Simulation summary

r2SCAN + SOC run on trigonal TiHf₂Sr₃O₉ [P-3m1], electrons finished: thermoelectric power at room temperature and a carrier density of 1e+18 cm⁻³ = -591 μV K⁻¹, thermoelectric power at room temperature and a carrier density of 1e+19 cm⁻³ = -395 μV K⁻¹, thermoelectric power at room temperature and a carrier density of 1e+20 cm⁻³ = -212 μV K⁻¹, thermoelectric power at room temperature and a carrier density of 1e+21 cm⁻³ = -89 μV K⁻¹
HSE06 + SOC run on monoclinic AuAgP₃ [C2/m], holes finished: thermoelectric power at room temperature and a carrier density of 1e+18 cm⁻³ = 387 μV K⁻¹, thermoelectric power at room temperature and a carrier density of 1e+19 cm⁻³ = 198 μV K⁻¹, thermoelectric power at room temperature and a carrier density of 1e+20 cm⁻³ = 70 μV K⁻¹, thermoelectric power at room temperature and a carrier density of 1e+21 cm⁻³ = 29 μV K⁻¹
r2SCAN + SOC run on orthorhombic barium ditelluride [Pnma], holes (remark: The undoped crystal's own electrons and holes change the coefficient by 10 μV/K or more up to 10¹⁸ per cm³ at 600 K and up to 10¹⁹ at 900 K, and the second set's often at heavier doping and lower temperature too. Those values, of which some even have their sign reversed, hang on the gap, and on giving electrons and holes the same relaxation time. r2SCAN usually makes a gap too narrow. HSE06 gives these bands a gap of 0.76 eV) finished: thermoelectric power at room temperature and a carrier density of 1e+18 cm⁻³ = 559 μV K⁻¹, thermoelectric power at room temperature and a carrier density of 1e+19 cm⁻³ = 362 μV K⁻¹, thermoelectric power at room temperature and a carrier density of 1e+20 cm⁻³ = 178 μV K⁻¹, thermoelectric power at room temperature and a carrier density of 1e+21 cm⁻³ = 40 μV K⁻¹
HSE06 + SOC run on orthorhombic ordered Cd₀.₇₅Zn₀.₂₅O [Pmn2₁], holes finished: thermoelectric power at room temperature and a carrier density of 1e+18 cm⁻³ = 615 μV K⁻¹, thermoelectric power at room temperature and a carrier density of 1e+19 cm⁻³ = 418 μV K⁻¹, thermoelectric power at room temperature and a carrier density of 1e+20 cm⁻³ = 230 μV K⁻¹, thermoelectric power at room temperature and a carrier density of 1e+21 cm⁻³ = 87 μV K⁻¹
HSE06 + SOC run on triclinic zinc orthoborate [P-1], electrons finished: thermoelectric power at room temperature and a carrier density of 1e+18 cm⁻³ = -394 μV K⁻¹, thermoelectric power at room temperature and a carrier density of 1e+19 cm⁻³ = -204 μV K⁻¹, thermoelectric power at room temperature and a carrier density of 1e+20 cm⁻³ = -63 μV K⁻¹
r2SCAN + SOC run on BaP2 [P21/c], holes (remark: The undoped crystal's own electrons and holes change the coefficient by 10 μV/K or more up to 10¹⁸ per cm³ at 600 K and up to 10¹⁹ at 900 K, and the second set's often at heavier doping and lower temperature too. Those values hang on the gap, and on giving electrons and holes the same relaxation time. r2SCAN usually makes a gap too narrow. HSE06 gives these bands a gap of 1.12 eV) finished: thermoelectric power at room temperature and a carrier density of 1e+18 cm⁻³ = 542 μV K⁻¹, thermoelectric power at room temperature and a carrier density of 1e+19 cm⁻³ = 350 μV K⁻¹, thermoelectric power at room temperature and a carrier density of 1e+20 cm⁻³ = 189 μV K⁻¹, thermoelectric power at room temperature and a carrier density of 1e+21 cm⁻³ = 83 μV K⁻¹
HSE06 + SOC run on orthorhombic SnBaS₃ [Pnma], holes finished: thermoelectric power at room temperature and a carrier density of 1e+18 cm⁻³ = 612 μV K⁻¹, thermoelectric power at room temperature and a carrier density of 1e+19 cm⁻³ = 415 μV K⁻¹, thermoelectric power at room temperature and a carrier density of 1e+20 cm⁻³ = 221 μV K⁻¹, thermoelectric power at room temperature and a carrier density of 1e+21 cm⁻³ = 51 μV K⁻¹
HSE06 + SOC run on rhombohedral ordered Mg₀.₅Hg₀.₅S [R3m], electrons finished: thermoelectric power at room temperature and a carrier density of 1e+18 cm⁻³ = -266 μV K⁻¹, thermoelectric power at room temperature and a carrier density of 1e+19 cm⁻³ = -102 μV K⁻¹, thermoelectric power at room temperature and a carrier density of 1e+20 cm⁻³ = -27 μV K⁻¹
r2SCAN + SOC run on orthorhombic CdYCsSe₃ [Cmcm], electrons finished: thermoelectric power at room temperature and a carrier density of 1e+18 cm⁻³ = -498 μV K⁻¹, thermoelectric power at room temperature and a carrier density of 1e+19 cm⁻³ = -303 μV K⁻¹, thermoelectric power at room temperature and a carrier density of 1e+20 cm⁻³ = -131 μV K⁻¹, thermoelectric power at room temperature and a carrier density of 1e+21 cm⁻³ = -54 μV K⁻¹
r2SCAN + SOC run on orthorhombic stannous oxide [Cmce], holes finished: thermoelectric power at room temperature and a carrier density of 1e+18 cm⁻³ = 546 μV K⁻¹, thermoelectric power at room temperature and a carrier density of 1e+19 cm⁻³ = 351 μV K⁻¹, thermoelectric power at room temperature and a carrier density of 1e+20 cm⁻³ = 175 μV K⁻¹, thermoelectric power at room temperature and a carrier density of 1e+21 cm⁻³ = 62 μV K⁻¹
HSE06 + SOC run on triclinic RbSb₂PO₁₂S₂ [P-1], holes finished: thermoelectric power at room temperature and a carrier density of 1e+18 cm⁻³ = 707 μV K⁻¹, thermoelectric power at room temperature and a carrier density of 1e+19 cm⁻³ = 509 μV K⁻¹, thermoelectric power at room temperature and a carrier density of 1e+20 cm⁻³ = 310 μV K⁻¹, thermoelectric power at room temperature and a carrier density of 1e+21 cm⁻³ = 107 μV K⁻¹
r2SCAN + SOC run on γ-barium pentafluoroaluminate [P2₁], holes (remark: The holes are so heavy that they may hop rather than move in bands, which the calculation assumes) finished: thermoelectric power at room temperature and a carrier density of 1e+18 cm⁻³ = 783 μV K⁻¹, thermoelectric power at room temperature and a carrier density of 1e+19 cm⁻³ = 584 μV K⁻¹, thermoelectric power at room temperature and a carrier density of 1e+20 cm⁻³ = 387 μV K⁻¹, thermoelectric power at room temperature and a carrier density of 1e+21 cm⁻³ = 195 μV K⁻¹